Calculated properties

DFT-r2SCAN run on YSeS (space group P2_1/c) finished: interband ε2 (3 eV) = 4.5, interband ε2 (5 eV) = 11